Calculated properties

We ran DFT (PBEsol) on silver replacing copper (site 1 of 2) in Cu₄Ga₃AlO₈ (space group P2/m) (1 out of 8) and found that its calculated widest gap near the Fermi level is 1.066 eV and its calculated gap between filled and empty levels is 1.066 eV.